La3CuGe3 [Imm2] | r2SCAN+SOC | density of states within about 0.2 eV of the Fermi energy: 0.784 states/eV per atom
WRu [P4<sub>2</sub>/mmc] | PET-OMat-S (machine-learned potential) | volume: 15.3 Å^3/atom
CoPt2Ni [P-1] | PBEsol | total magnetic moment per atom: 0.78 μB per atom
In<sub>4</sub>N<sub>2</sub>PAs [Pm], +6.75% shear strain between [010] and [001] | r²SCAN | density of states within about 0.2 eV of the Fermi energy: 0.114 states/eV per atom | E<sub>strained</sub> − E<sub>unstrained</sub>: 9.451 meV/atom | σ<sub>shear</sub>: 2.134 GPa
Ti<sub>2</sub>AlCu [P4/mmm] | EAM (force field) (remark: doubtful: it relaxed to a cell whose proportions differ from the given one's by over 8%; without LO-TO splitting) | ω<sub>max</sub>(Γ): 312 cm-1
Rb3K2AgSb2 [R-3m] | r2SCAN+SOC | formation enthalpy: -0.53 eV atom⁻¹
Ti2VRh9 [P-3m1] | PBEsol | isotropic aggregate V<sub>P</sub>: 6.600 km s⁻¹ | polycrystalline transverse sound velocity: 3.772 km s⁻¹ | Debye temperature (elastic): 523.5 K
CuSbS [Pmn2<sub>1</sub>] | PBEsol | incompressibility: 86 GPa
HfV<sub>2</sub>Mn [Immm] | HSEsol | density of states within about 0.4 eV of the Fermi energy: 0.667 states/eV per atom
Mo<sub>4</sub>CoP [I422] | PET-OMat-S (machine-learned potential) | formation enthalpy: -0.27 eV atom⁻¹
La<sub>4</sub>Ni<sub>3</sub>PtBi<sub>4</sub> [P-43m] | PBEsol | incompressibility: 82 GPa
BaTl<sub>2</sub>As<sub>2</sub> [R-3m] | LDA (remark: doubtful: it includes the strain energy of another functional's geometry) | formation enthalpy: -0.42 eV atom⁻¹